DFT results

At the rMGGAC level, a gallium-on-tin substitution in hexagonal Zr₅AgSn₃ [No. 193] (16.7% Ga substitution) shows a D(E) averaged from about 0.4 eV below to about 0.4 eV above E_F of 0.650 states/eV per atom.

According to GGA-PBEsol, a neutral rhodium antisite on the titanium site (site 2 of 2) in tetragonal Ti₂Mn₂Rh₂GaAl [No. 115] (32-atom simulation cell) has a D(E) averaged from about 0.4 eV below to about 0.4 eV above E_F of 0.846 states/eV per atom, a spin polarisation of the electronic states near the Fermi level of -49.75 %, a total spin moment m_s of the cell of 6.462 μB and a highest spin magnetic moment among all atomic sites of 1.629 μB.

According to r²SCAN, tetragonal Yb₂CdS₄ [No. 141] (remark: doubtful) has a D(E) averaged from about 0.4 eV below to about 0.4 eV above E_F of 3.037 states/eV per atom.

According to HSE06, a technetium-on-rhenium substitution in tetragonal Ba₂CaReO₆ (1 in every 4 substituted) has a D(E) averaged from about 0.4 eV below to about 0.4 eV above E_F of 0.384 states/eV per atom.

According to GGA-PBEsol, a neutral lanthanum-site vacancy in trigonal SrLaAg₂Ge₂ [No. 164] (24-atom simulation cell) has a D(E) averaged from about 0.4 eV below to about 0.4 eV above E_F of 0.548 states/eV per atom.

At the r2SCAN+D3(BJ) level, an arsenic-on-tellurium substitution (site 2 of 2) in trigonal Pt₅Se₆Te₄ [No. 164] (1 in every 12 substituted) shows a D(E) averaged from about 0.4 eV below to about 0.4 eV above E_F of 0.312 states/eV per atom.

According to GGA-PBEsol, a neutral copper-site vacancy (site 3 of 3) in tetragonal Ca₂Cu₄AlGe₃ [No. 115] (30-atom simulation cell) has a D(E) averaged from about 0.4 eV below to about 0.4 eV above E_F of 0.415 states/eV per atom.

At the r²SCAN level, Sn substituting for Ga (site 2 of 3) in Ba2Pt3PdGa4 [C222] (1 in 12) shows a D(E) averaged from about 0.4 eV below to about 0.4 eV above E_F of 0.491 states/eV per atom.

At the r2SCAN+SOC level, a lutetium-on-yttrium substitution (next to 3 Bi, 2 Ga and 10 Y) in hexagonal Y₁₀Ga₃Bi₃ [No. 189] (1 in every 20 substituted) shows a D(E) averaged from about 0.4 eV below to about 0.4 eV above E_F of 0.623 states/eV per atom.

At the r²SCAN level, Tl4Cr2F2I5Cl [C2/m] shows a D(E) averaged from about 0.4 eV below to about 0.4 eV above E_F of 0.110 states/eV per atom, a spin polarisation of the electronic states near the Fermi level of 99.71 %, a highest spin magnetic moment among all atomic sites of 3.325 μB and an E_mix (ref. Tl₂CrFCl₃ and Tl₂CrFI₃, both Immm) of 4.826 meV per atom.

According to optPBE-vdW, a neutral iron antisite on the rhodium site (site 4 of 5) in tetragonal MoFeRh₁₄ [No. 123] (32-atom simulation cell) has a D(E) averaged from about 0.4 eV below to about 0.4 eV above E_F of 1.259 states/eV per atom, a spin polarisation of the electronic states near the Fermi level of 2.14 % and a highest spin magnetic moment among all atomic sites of 2.855 μB.

At the optB86b-vdW level, an iron-on-aluminum substitution (9-fold site) in trigonal CoAgAl₃ [No. 156] (1 in every 27 substituted) shows a D(E) averaged from about 0.4 eV below to about 0.4 eV above E_F of 0.347 states/eV per atom, a spin polarisation of the electronic states near the Fermi level of -7.93 %, a total spin moment m_s of the cell of 3.639 μB and a highest spin magnetic moment among all atomic sites of 2.733 μB.

At the HSE06 level, a tin-on-indium substitution (4-fold site) in rhombohedral MgMnIn₄S₈ [No. 160] (1 in every 8 substituted) (remark: not the ground state) shows a D(E) averaged from about 0.4 eV below to about 0.4 eV above E_F of 0.054 states/eV per atom, a spin polarisation of the electronic states near the Fermi level of -15.67 %, a total spin moment m_s of the cell of 9.555 μB and a highest spin magnetic moment among all atomic sites of 4.572 μB.

According to HSE12, a neutral Al vacancy in Mg2NiAl3 [P63/mmc] (36-atom cell) has a D(E) averaged from about 0.4 eV below to about 0.4 eV above E_F of 0.248 states/eV per atom.

According to HSE06, a neutral tin antisite on the gallium site (4-fold site) in tetragonal Sr₂Rh₄Ga₃Sn [No. 115] (30-atom simulation cell) has a D(E) averaged from about 0.4 eV below to about 0.4 eV above E_F of 0.381 states/eV per atom.

According to LDA, Re substituting for Ti in MoSi2-type Ti2Pd [I4/mmm] (1 in 18) has a D(E) averaged from about 0.4 eV below to about 0.4 eV above E_F of 0.910 states/eV per atom.

According to r²SCAN, a barium-on-lanthanum substitution in tetragonal LaAuBi₂ [No. 129] (1 in every 8 substituted) has a D(E) averaged from about 0.4 eV below to about 0.4 eV above E_F of 0.417 states/eV per atom.

According to LDA, a neutral C interstitial in SrAg2Zn [R-3m] (32-atom cell) has a D(E) averaged from about 0.4 eV below to about 0.4 eV above E_F of 0.434 states/eV per atom.

According to LDA, Mn substituting for Co (next to 3 Ga and 6 Zr) in Zr3Co2Ga4 [P-6] (1 in 6) has a D(E) averaged from about 0.4 eV below to about 0.4 eV above E_F of 0.509 states/eV per atom.

According to r²SCAN, monoclinic RhNi₃Pt [No. 8] (remark: doubtful: the average over energy may be far from the value at the Fermi level itself, and can even change the other way) has a D(E) averaged from about 0.4 eV below to about 0.4 eV above E_F of 1.066 states/eV per atom.

At the MS1 level, K substituting for Ti in B11 TiAg [P4/nmm] (1 in 16) shows a D(E) averaged from about 0.4 eV below to about 0.4 eV above E_F of 0.611 states/eV per atom.

According to rev-vdW-DF2, tetragonal YRuZn₂ [No. 139] has a D(E) averaged from about 0.4 eV below to about 0.4 eV above E_F of 0.374 states/eV per atom.

At the r2SCAN+rVV10 level, Y substituting for Ca in Ca2Pd3Ag [R-3m] (12.5% Y) shows a D(E) averaged from about 0.4 eV below to about 0.4 eV above E_F of 0.397 states/eV per atom.

According to rMS-RPBEl, a palladium-on-platinum substitution (next to 4 Mo and 8 W) in tetragonal W₃Mo₃Pt₂ [No. 99] (1 in every 8 substituted) has a D(E) averaged from about 0.4 eV below to about 0.4 eV above E_F of 0.792 states/eV per atom.

At the HSE06 level, orthorhombic Ca₄Co₃NiO₄ [No. 69] (remark: doubtful: the run may have ended in a false, metastable or unconverged electronic or spin state) shows a D(E) averaged from about 0.4 eV below to about 0.4 eV above E_F of 0.182 states/eV per atom, a spin polarisation of the electronic states near the Fermi level of -90.55 % and a highest spin magnetic moment among all atomic sites of 1.434 μB.

According to r²SCAN, a neutral gold self-interstitial in tetragonal YAu₂Si₂ [No. 139] (25-atom simulation cell) has a D(E) averaged from about 0.4 eV below to about 0.4 eV above E_F of 0.254 states/eV per atom.

According to HISS, a silicon-on-germanium substitution (site 2 of 2) in tetragonal SrGe₃ [No. 139] (1 in every 24 substituted) has a D(E) averaged from about 0.4 eV below to about 0.4 eV above E_F of 0.305 states/eV per atom.

According to optB88-vdW, β-W-type Nb₃In has a D(E) averaged from about 0.4 eV below to about 0.4 eV above E_F of 1.341 states/eV per atom.

According to r²SCAN, a neutral rhodium-site vacancy (next to 3 Sn and 6 U) in hexagonal URhSn [No. 189] (27-atom simulation cell) has a D(E) averaged from about 0.4 eV below to about 0.4 eV above E_F of 0.915 states/eV per atom, a spin polarisation of the electronic states near the Fermi level of 62.31 %, a total spin moment m_s of the cell of 21.24 μB and a highest spin magnetic moment among all atomic sites of 2.429 μB.

At the r2SCAN+SOC level, a neutral B vacancy in Rh2ZnB [P21/m] (32-atom cell) shows a D(E) averaged from about 0.4 eV below to about 0.4 eV above E_F of 0.447 states/eV per atom.

At the OFR2 level, a magnesium-on-manganese substitution in Cu3Au-type MnPt₃ (1 in every 8 substituted) shows a D(E) averaged from about 0.4 eV below to about 0.4 eV above E_F of 0.758 states/eV per atom, a spin polarisation of the electronic states near the Fermi level of 22.63 %, a total spin moment m_s of the cell of 29 μB and a highest spin magnetic moment among all atomic sites of 3.822 μB.

According to LDA, a neutral tellurium-site vacancy (next to 3 Ga and 3 In) in trigonal InGeGaTe₃ [No. 156] (24-atom simulation cell) has a D(E) averaged from about 0.4 eV below to about 0.4 eV above E_F of 0.393 states/eV per atom.